[LC-ωPBE-D3(BJ)/SMD//B3LYP-D4] aqueous-phase Si–O bond scission by H₃PO₄ in the Si model cluster SiH₂(SiH₃)-OH, 3 added explicit waters, c(etchant) = 1 mol/L, along the associative path (remark: this method missed its lab check; the change with temperature is unreliable): decadic logarithm of the Eyring–Polanyi rate per bond in s⁻¹ at 80 °C with etchant at 1 mol dm⁻³ = 4.1, decadic logarithm of the Eyring–Polanyi rate per bond in s⁻¹ at 160 °C with etchant at 1 mol dm⁻³ = 4.1
[r2SCAN-D4/SMD//B3LYP-D4] the aqueous cleavage of the Si-O bond of Si(CH3)3-OSiH3 (a cluster model of a low-k organosilicate) by water (helped by HF), 3 further explicit waters, etchant at 1 mol/L, direct path with no adduct (remark: this method missed its lab check; the change with temperature is unreliable): decadic logarithm of the Eyring–Polanyi rate per bond in s⁻¹ at 80 °C with etchant at 1 mol dm⁻³ = -4.5
[r2SCAN-D4/SMD//B3LYP-D4] H₂O₂-mediated oxidation of the Ge–Ge bond of Ge(GeH₃)(SiH₃)(OH)-GeH₃ (a molecular model of SiGe) in water, 3 additional explicit water molecules, 1 M etchant, stepwise oxidation (remark: this method missed its lab check; the change with temperature is unreliable; ωB97M-V's barriers for Ge and SiGe are far above those from measured etch rates): decadic logarithm of the Eyring–Polanyi rate per bond in s⁻¹ at 80 °C with etchant at 1 mol dm⁻³ = -4.2
[r2SCAN-D4/SMD//B3LYP-D4] reaction of HF with SiH(GeH₃)₂–GeH₃ (model compound for SiGe) that cleaves the Si–Ge linkage in aqueous solution, 3 added explicit waters, c(etchant) = 1 mol/L, along the associative path (remark: this method missed its lab check; the change with temperature is unreliable; ωB97M-V's barriers for Ge and SiGe are far above those from measured etch rates): decadic logarithm of the Eyring–Polanyi rate per bond in s⁻¹ at 80 °C with etchant at 1 mol dm⁻³ = -4.1
[ωB97M-V/C-PCM//B3LYP-D4] the aqueous cleavage of the Si-O bond of SiF-O at a corner of the cage Si4O6, whose other corners bear H (a cluster model of SiO2) by HF with H3O⁺, 3 further explicit waters, etchant at 1 mol/L, its parts already together, associative path (remark: this method missed its lab check; the change with temperature is unreliable): log10(k_Eyring/s⁻¹) per bond at 80 °C with 1 mol/L pre-associated etchant = 2.4
[LC-ωPBE-D3(BJ)/SMD//B3LYP-D4] the aqueous cleavage of the Si-O bond of Si(OSiH3)(OH)2-OSiH3 (a cluster model of SiO2) by HF, no further explicit waters, etchant at 1 mol/L, associative path (remark: this method missed its lab check; the change with temperature is unreliable): decadic logarithm of the Eyring–Polanyi rate per bond in s⁻¹ at 80 °C with etchant at 1 mol dm⁻³ = -3.3
[LC-ωPBE-D3(BJ)/SMD//B3LYP-D4] Si-N bond breaking by acid hydrolysis (H₃O⁺ in water, Si3N4 cluster model Si(OH)₂F-NHSiH₃), 3 added explicit waters, c(etchant) = 1 mol/L, along the associative path (remark: this method missed its lab check; the change with temperature is unreliable; ωB97M-V's Si-N barriers are far below those from measured etch rates): decadic logarithm of the Eyring–Polanyi rate per bond in s⁻¹ at 80 °C with etchant at 1 mol dm⁻³ = 3.3, decadic logarithm of the Eyring–Polanyi rate per bond in s⁻¹ at 160 °C with etchant at 1 mol dm⁻³ = 3.2
[r2SCAN-D4/SMD//B3LYP-D4] aqueous oxidation of the Si-Si bond of SiH2(OH)-Si(SiH3)2GeH3 (a cluster model of SiGe) by HO2⁻, 3 additional explicit water molecules, 1 M etchant, stepwise oxidation (remark: this method missed its lab check; the change with temperature is unreliable): decadic logarithm of the Eyring–Polanyi rate per bond in s⁻¹ at 80 °C with etchant at 1 mol dm⁻³ = 8.4